amorphous InGaZnO4 (cooled at 270 K/ps), O atom (bonded to 1 Ga and 3 Zn; 3.05 Å from the defect) at an O vacancy holding one H (charge -1; as H on metal; the missing O was bonded to 2 In and 2 Zn; nearest metals Zn at 1.9 Å, In at 2.0 Å, In at 2.5 Å, Zn at 2.8 Å and In at 3.5 Å) by LAK on r2SCAN geometries (remark: such values missed their lab check; a learned potential made the glass; metals trap two of the electrons, and in HSE06 such forms are almost never as stable as charge +1; includes a lasting rearrangement of the glass) → NQCC C_Q for ¹⁷O 2.22 MHz